First-principles data

Calculations on tetragonal (P42/nmc) HfO2 with Ho on 6.25% of the cation sites and compensating vacancies on 1.56% of the O sites (stress-free, one quasi-random Hf30Ho2O63 cell) with r2SCAN+rVV10 (remark: this method missed its lab check; linear only in small fields; functionals disagree widely) yield a direction-averaged clamped-strain static permittivity of 58.3, a minimum principal static dielectric constant (clamped, constant strain) of 20.0, an intermediate principal clamped static permittivity ε^S of 73.5 and a largest principal static dielectric constant at fixed strain of 81.4. With DFT-r2SCAN, we obtain for interstitial F at the Σ3 (112)[1-10] symmetric tilt grain boundary in fluorite CoSi2 (GB solute coverage = 0.96 atoms nm⁻²) (remark: not checked against measurements) a segregation energy at the most favourable site relative to the corresponding bulk CoSi2 site, negative if bound of -1.34 eV. With HSE06 (relaxed in HSE06), we obtain for interstitial oxygen in amorphous gallium zinc oxide (Ga:Zn = 1:2) (where the defect of charge 0 is a peroxide species, first O coordinated to Ga at 1.89 Å and Zn at 1.98 Å, second to Zn at 1.96 and 1.98 Å) (remark: a learned potential made the glass; not checked against measurements, and a related check on crystals missed; one site in one model; includes a lasting rearrangement of the glass; a lower form of another sort isn't counted) a (2-/-) level's depth below the conduction band minimum of 1.85 eV and a (2-/-) level relative to the valence band maximum of 1.10 eV. Calculations on hexagonal AlN (P63mc) with C substituting for 2.78% of the Al atoms (1.3×10²¹ cm⁻³) (periodic array of neutral dopants, at the undoped r2SCAN lattice, second-lowest competing form, site symmetry 3m) with DFT-r2SCAN (remark: not checked against measurements) yield an energy relative to the preferred form with site symmetry m of 1.22 eV, an average distance from C to its nearest neighbors of 1.798 Å, a shortest distance from C to an atom in its first coordination shell of 1.447 Å, a largest first-shell C–neighbor separation of 1.915 Å, a displacement Δr of C relative to the host lattice site of 0.19 Å and a M_tot per dopant of 1 μ_B. With ωB97M-V/SMD//B3LYP-D4, we obtain for the aqueous cleavage of the In-O bond of In(OH)2(H2O)-OIn(OH)2(H2O) (a cluster model of In2O3) by water (helped by NH3) (3 further explicit waters, etchant at 1 mol/L, hydrolysis) (remark: this method missed its lab check; rough, as its top isn't a saddle; the metal has fewer neighbors than in many solids, so may react far more easily than its film; the metal may hold too few waters; ωB97M-V's barriers on metals are below measured ones; forms with a further bridge, which can be much lower, were left out) a maximum Gibbs energy rise from the reactants or any minimum to a later transition state at 25 °C of 34.8 kJ mol⁻¹ and a log10 of the reaction rate per bond in 1/s from the Eyring equation at 25 °C with 1 M etchant of 6.7. With HISS, we obtain for O on C's site with added H near the interface of nitrided SiO2 on the polar faces of 4H-SiC (0.9 Å into the 4H-SiC from interface 1, the Si face, (0001), of 4H-SiC against nitrided SiO2) (remark: one site in one model; not checked against measurements) a hydrogen binding energy (positive when bound, relative to the free atom) for a charge-conserving reaction at q = +2 of 1.45 eV, a hydrogen binding energy (positive when bound, relative to the free atom) for a charge-conserving reaction at q = +1 of 2.78 eV, a hydrogen binding energy (positive when bound, relative to the free atom) for a charge-conserving reaction at q = 0 of 2.12 eV, a BE vs. free H atom (EF at 4H-SiC VB edge, positive = bound) of 2.60 eV, a binding energy relative to an isolated H atom with the Fermi level at midgap of 4H-SiC (positive = bound) of 2.45 eV and a H binding energy Eb (free-atom reference, positive if bound, EF at the 4H-SiC CBM) of 2.63 eV. With DFT-HSE06, we obtain for V_O near the SiO2/Si(001) interface, model 3 (a-SiO2 side, 5.6 Å from interface 1, site with 2 Si nearest neighbors) (remark: one site in one model; one charge is only metastable; includes a wider rearrangement of the stack; not converged with the cell's size; this method missed its lab check; includes rebonding) a ΔQ (+2/0) of 29.2 amu^½ Å. Calculations on one Sn atom on a free-standing 1H-WSe2 sheet with a WSe3 vacancy complex cut from the top side, three Se neighbours of the missing W being absent (in its most strongly bound position) with r2SCAN+rVV10 yield a h above the central plane of the sheet of 0.16 Å, an atoms-in-molecules (AIM) charge on Sn of 0.51 e, a Sn magnetic moment (Hirshfeld) of 0.00 μ_B, a M_tot of 0.0 μ_B, a shortest Sn-Se distance of 2.65 Å and a shortest Sn-W distance of 2.81 Å. Calculations on an O atom (neighbours In at 2.02 Å (which has 4 O), In at 2.09 Å (5 O), In at 2.16 Å (5 O); 2.61 Å from the defect) at an O vacancy (charge 0; the missing O was bonded to 1 In, 1 Ga and 1 Zn; nearest metals Zn at 1.6 Å, Ga at 1.6 Å, In at 2.2 Å, Ga at 3.2 Å and Ga at 3.7 Å) in amorphous indium gallium zinc oxide with an atomic ratio of In:Ga:Zn = 3:2:1 (1 eV broadening, energies calibrated against the measured ZnO peak) with r2SCAN with a full core hole (remark: not checked against measurements; a learned potential made the glass) yield an O K-edge XAS peak cross-section (1st of 2 peaks) of 0.78 Mb and a X-ray absorption cross-section σ at the 2nd of 2 O K-edge peaks of 0.70 Mb. Calculations on Zn diffusion via vacancies in titanium diboride (No. 191) (substituting for Ti, as a complex with a vacant Ti site) with RPBE on r2SCAN geometries (remark: not checked against measurements; an upper bound; activation energies built on it missed their lab check) yield a migration energy in the (001) plane of 4.87 eV, an upper bound on the 3D migration barrier of 8.31 eV and a highest transition-state energy among the impurity hops, referenced to the ground-state impurity–vacancy complex of 0.55 eV. Calculations on interstitial Pt in zinc-blende InP (F-43m) (neutral) with PBEsol (partly with r2SCAN force constants) + T-matrix and Boltzmann transport (remark: the same calculation in r2SCAN missed its lab check; from a small supercell, whose images affect the defect strongly; rough, as an atom is too loosely held to be harmonic) yield a critical defect concentration for a 10% drop in κL at 300 K of 9.3e+17 cm⁻³ and a critical defect concentration for a 50% drop in κL at 300 K of 1.4e+19 cm⁻³. Calculations on SiH2CH3* on Ni/Si-terminated NiSi(111) precovered with 6.9 Cl*/nm² (supercell area of 1.16 nm²) with rev-vdW-DF2 (remark: this method missed its lab check on clean surfaces) yield a formation energy relative to CH4(g), SiH4(g) and H2(g) of -0.40 eV and a change in adsorption energy relative to the clean surface (positive = weaker binding) of 0.33 eV.